SnIn4Te7 (Pmn2_1); r2SCAN+rVV10; mean atomic volume: 37.7 Å³/atom
AgLa7Br12 (R-3); r2SCAN+rVV10; formation energy from the elements: -1.83 eV per atom
Co8MnHf3 (R3m); r2SCAN; distance between nearest cobalt atoms: 2.40 Å; distance between the nearest hafnium and cobalt atoms: 2.74 Å; distance between the nearest manganese and cobalt atoms: 2.79 Å
Bi3Ba (C2/m); r2SCAN+rVV10; average partial charge on barium by Bader partitioning: 1.26 e; average partial charge on bismuth by Bader partitioning: -0.42 e
In2Au4MgLa (R-3m); r2SCAN; distance between the nearest gold and indium atoms: 2.81 Å; distance between the nearest magnesium and gold atoms: 2.82 Å; distance between the nearest lanthanum and gold atoms: 3.17 Å
Nb2PdSe6 (C2/m); r2SCAN+rVV10; stiffness coefficient c44: 20.7 GPa; stiffness coefficient c55: 15.0 GPa; stiffness coefficient c66: 10.3 GPa; stiffness coefficient c15: 4.1 GPa; stiffness coefficient c25: 2.0 GPa; stiffness coefficient c35: 12.5 GPa
Ca2Pd2Ag (C2/c); r2SCAN; theoretical band-gap energy: 0.00 eV
Sn3GaSc5 (P6_3/mcm); r2SCAN; ρ × λ (worst axis): 29.4 ×10⁻¹⁶ Ω m²
BiPd2Y5 (I4/mcm); r2SCAN; wavelength of the reflectance dip: 460 nm; minimum reflectance of the dip: 34 %
Bi2AlAu3 (Pm); r2SCAN; stiffness coefficient c11: 91.9 GPa; stiffness coefficient c12: 69.1 GPa; stiffness coefficient c13: 67.3 GPa; stiffness coefficient c22: 96.4 GPa; stiffness coefficient c23: 71.0 GPa; stiffness coefficient c33: 108 GPa
CsLiLa2O4 (Cmcm); r2SCAN; average atomic basin volume of cesium from Bader analysis: 32.6 Å3; average atomic basin volume of lithium from Bader analysis: 3.1 Å3; average atomic basin volume of lanthanum from Bader analysis: 19.7 Å3; average atomic basin volume of oxygen from Bader analysis: 16.8 Å3
PtCa2Ge2 (C2/m); r2SCAN; stiffness coefficient c46: 10.9 GPa